AlB2-type TiB$_{2}$, Bi substitutional on Ti, 1 in 8 by DFT (PBEsol) → substitution energy 10.05 eV
ScZrN$_{2}$ (R$\bar{3}$m), C substitutional on N, 1 in 14 by SevenNet-0 (machine-learned potential) → substitution energy 1.93 eV